Calculated properties

Q: What does PBEsol+D3(BJ) give for In4Sb4SeSTe10 (space group P1) (remark: doubtful: it includes the strain energy of another functional's geometry)?
A: The energy of mixing from In2Sb2SeTe5 and In2Sb2STe5 in the Cm structure is 0.195 meV/atom.

Task: estimate the PBEsol result for osbornite (titanium mononitride).
Answer: density of states within about 0.4 eV of the Fermi level 0.395 states/eV per atom

Q: What does PBEsol give for a (11-20) film of TaSiC2 (about 10 Å thick (on the ordered crystal's own axes), with Nb for the outermost Ta)?
A: The density of states within about 0.2 eV of the Fermi level is 0.263 states/eV per atom.

Q: What does PBE give for the (110) facet of LiNiAl2 intermetallic (space group Fm-3m) (6.2 Å film)?
A: The surface energy is 1.23 J/m².

Q: What does PBE+D3(BJ) give for Sn substituting for Ga (site 1 of 2) in InGa2As3 (space group Cm) (under +0.8% of biaxial strain in the (10-10) plane ({211} on the underlying cubic axes), 25% Sn)?
A: The calculated gap between filled and empty levels is 0.000 eV.

Q: What does PBE give for CuPt-ordered InGaSb2?
A: The volume is 33.3 Å³ per atom.

Q: What does rVV10 give for Sb incorporated on the Te sublattice (site 3 of 4) in tungsten molybdenum telluride (WMoTe4) (space group P-3m1) (1 in 24)?
A: The lattice constant a is 3.603 Å, the lattice constant c is 28.23 Å, the mean distance from the doped site to its 3 nearest neighbours is 2.776 Å and the change in volume per atom is -0.606 %.

Task: estimate the rev-vdW-DF2 result for tin platinum selenide (SnPtSe4) (space group C2/m).
Answer: lattice constant a 23.02 Å, lattice constant b 3.834 Å, lattice constant c 6.619 Å, density 7.458 g/cm³, mean distance to the nearest neighbour 2.575 Å and β of the conventional cell 106.3 °

Task: estimate the vdW-DF-cx result for TiOBr (titanium(III) oxybromide) (space group Pmmn) (remark: doubtful: it includes the strain energy of another functional's geometry).
Answer: formation energy -2.49 eV per atom

Q: What does PBE give for the (10-10) facet of LaPd2Zn intermetallic (space group P63/mmc) (11.4 Å film)?
A: The calculated band gap is 0.00 eV.

Task: estimate the r2SCAN result for W3MoTeSe7 (space group Pm) (remark: doubtful: it includes the strain energy of another functional's geometry).
Answer: formation energy -0.49 eV per atom

Q: What does r2SCAN+rVV10 give for a sheet of Tl2Ti2AsPSe10 (space group Cm) (1 layer)?
A: The calculated smallest direct gap is 1.272 eV.

Task: estimate the r2SCAN result for the (001) facet of hafnium vanadium selenide (HfVSe4) (space group P21/c) (6.0 Å film).
Answer: work function 5.31 eV

Q: What does MACE-MPA-0 (machine-learned potential) give for the (100) facet of hafnium nickel silicide (HfNi2Si2) (space group I4/mmm) (5.6 Å film)?
A: The surface energy is 2.07 J/m².

Q: What does PBE+D3(BJ) give for HfSeTe (space group P3m1)?
A: The density of states within about 0.2 eV of the Fermi level is 0.225 states/eV per atom and the mean Fermi velocity is 4.109 10⁵ m/s.

Task: estimate the HSE06 result for Pb6ZnSnSe3Te5 (space group Amm2) (remark: doubtful: it includes the strain energy of another functional's geometry).
Answer: energy of mixing from Pb6Sn2Se3Te5 and Pb6Zn2Se3Te5 in the Amm2 structure 4.740 meV/atom